Q: What does DFT (r2SCAN) give for Cs2Ba2AsSb (P4mm) (at 2 GPa)?
A: The softest optical mode frequency at q = 0 (negative if unstable) is 30.70 cm^-1, the average high-frequency dielectric constant is 6.271 and the directionally averaged long-wavelength refractive index is 2.504.

Q: What does PET-OMAD-S (machine-learned potential) give for SrSn4Se2S3 (Imm2)?
A: The formation enthalpy is -0.78 eV/atom.

Task: estimate the PBE0+SOC result for Ga7Sb5As2 (R3m) (at 1 GPa).
Answer: volume per atom 26.6 Å³/atom

Task: estimate the LAK result for ordered Hf0.75Zr0.25C (Pm-3m).
Answer: density of states within about 0.2 eV of the Fermi energy 0.095 states/eV per atom

Q: What does AM05 give for HfPt2Ni (P4/mmm)?
A: The density of states within about 0.4 eV of the Fermi energy is 0.271 states/eV per atom.

Task: estimate the AM05 result for Mg4RhPd (P4/mmm) (remark: doubtful: it includes the strain energy of another functional's geometry).
Answer: formation enthalpy -0.41 eV/atom

Task: estimate the DFT (r2SCAN) result for MoRh2Al3 (P4/mmm).
Answer: density ρ 7.652 g/cc, average distance from each atom to its closest neighbor 2.592 Å, cell length a 2.943 Å, cell parameter along the c axis 9.587 Å and average Mo-site bond length (8 nearest neighbors) 2.750 Å

Q: What does hybrid DFT (HSE06) give for Sc2S (P4/nmm)?
A: The formation enthalpy is -1.38 eV/atom.

Task: estimate the HSE03 result for ScNbIn (I4mm).
Answer: volume per atom 20.8 Å³/atom

Q: What does DFT (PBEsol) give for AuCu2Al (Pmmm) (fixed AuCu2Zn cell)?
A: The density of states within about 0.2 eV of the Fermi energy is 0.297 states/eV per atom, the avg. Fermi velocity vF is 9.584 10⁵ m/s, the direction-averaged ωp is 7.900 eV and the direction-averaged ρλ is 8.411 10⁻¹⁶ Ω m².

Q: What does hybrid DFT (HSE06) give for Y3Sc2GaN6 (Cmmm)?
A: The density ρ is 5.500 g/cc, the average distance from each atom to its closest neighbor is 2.320 Å, the cell length a is 4.697 Å, the cell parameter along the b axis is 14.04 Å, the cell parameter along the c axis is 4.673 Å and the average Ga-site bond length (6 nearest neighbors) is 2.336 Å.

Task: estimate the hybrid DFT (HSE06) result for ordered Mg0.4Hg0.4Zn0.2Se (R3m).
Answer: calculated electronic band gap 1.17 eV

Task: estimate the rev-vdW-DF2 result for Ge2In2STe4 (P-3m1).
Answer: formation enthalpy -0.22 eV/atom

Task: estimate the hybrid DFT (HSE06) result for Ir2CuAl4 (R-3m) (+2.25% shear strain between [1-100] and [11-20]).
Answer: calculated electronic band gap 0.00 eV

Q: What does WC give for ScInN2 (R-3m)?
A: The calculated Eg (direct) is 2.414 eV.

Q: What does rev-vdW-DF2 give for BSeF (P3m1) (remark: doubtful: two programs disagree under rev-vdW-DF2)?
A: The c-axis lattice thermal conductivity at room temperature is 1.679 W/(m·K).

Task: estimate the PET-OMAD-S (machine-learned potential) result for BaAgAuS2 (Cmme).
Answer: modulus of rigidity (Hill average) 20.04 GPa, isotropic Young's modulus in the Voigt–Reuss–Hill (VRH) scheme 53.89 GPa, ν (Hill average) 0.344, vL (polycrystal) 3.340 km/s, polycrystalline transverse sound velocity 1.627 km/s and Debye temperature (elastic) 193.6 K

Task: estimate the DFT (PBEsol) result for HgInSbSe (R3m) (remark: doubtful: differences from other cells or methods may come from unequal k-meshes, smearings or other settings).
Answer: linear CTE α_avg (300 K) 7.557 10⁻⁶/K and Grüneisen parameter at room temperature 0.796

Task: estimate the DFT (r2SCAN) result for Pt3Au6ZnHg2 (Cmm2).
Answer: volume per atom 17.2 Å³/atom

Q: What does hybrid DFT (HSE06) give for PtAlGe (F-43m) (remark: without LO-TO splitting)?
A: The maximum zone-center phonon frequency (no LO-TO splitting) is 256 cm^-1.

Task: estimate the HSE06+D3(BJ) result for C2H3AgClN (P21/m).
Answer: calculated Eg (direct) 4.517 eV

Q: What does r2SCAN+rVV10 give for CrAu5 (Cmmm) (-2.25% equibiaxial strain in (001))?
A: The net magnetic moment μ is 0.00 μ_B/atom.

Q: What does DFT (r2SCAN) give for zinc aluminum selenide (ZnAl2Se4) (P-42m)?
A: The softest optical mode frequency at q = 0 (negative if unstable) is 87.39 cm^-1, the κl,avg (300 K) is 11.72 W/(m·K), the κL perpendicular to c at room temperature is 12.89 W/(m·K), the c-axis lattice thermal conductivity at room temperature is 9.395 W/(m·K) and the direction-averaged lattice contribution to the thermal conductivity at room temperature with every element isotopically pure is 12.36 W/(m·K).

Q: What does DFT (r2SCAN) give for Pd2AuIn4 (C2/m) (remark: doubtful: the k-mesh, or the interpolation on it, may be too coarse; without LO-TO splitting)?
A: The maximum zone-center phonon frequency (no LO-TO splitting) is 164 cm^-1.

Q: What does DFT (r2SCAN) give for BeCdHgTe3 (P3m1)?
A: The softest optical mode frequency at q = 0 (negative if unstable) is 22.62 cm^-1, the κl,avg (300 K) is 1.472 W/(m·K), the κL perpendicular to c at room temperature is 1.571 W/(m·K), the c-axis lattice thermal conductivity at room temperature is 1.274 W/(m·K) and the direction-averaged lattice contribution to the thermal conductivity at room temperature with every element isotopically pure is 1.482 W/(m·K).

Q: What does r2SCAN+rVV10 give for IrGaAl2 (Cmcm) (fixed CoGaAl2 cell)?
A: The calculated electronic band gap is 0.00 eV.

Q: What does PET-OMat-S (machine-learned potential) give for CoRu7 (Fm-3m) (remark: without LO-TO splitting)?
A: The maximum zone-center phonon frequency (no LO-TO splitting) is 191 cm^-1.

Task: estimate the hybrid DFT (HSE06) result for MgInGa4O8 (F-43m).
Answer: density of states within about 0.4 eV of the Fermi energy 0.082 states/eV per atom

Q: What does HSE06+D3 give for γ′-gallium selenide (R-3m) (-3% equibiaxial strain in (0001))?
A: The calculated electronic band gap is 2.35 eV.
Experiment gives unstrained GaSe (phase not stated) a band gap of 2.09 eV (298 K).

Q: What does PET-MAD-S 1.6 (machine-learned potential) give for MgHfCuIn (Imm2)?
A: The maximum phonon frequency at Γ (simulation cell) is 269.6 cm^-1.

Q: What does DFT (PBEsol) give for monoclinic barium bismuthate (C2/m) (-1% equibiaxial strain in (001))?
A: The strain energy is 1.733 meV atom⁻¹ and the ⟨σ∥⟩ (tension positive) is -1.716 GPa.

Task: estimate the DFT (r2SCAN) result for CaHN (I4mm).
Answer: maximum phonon frequency at Γ (simulation cell) 3390 cm^-1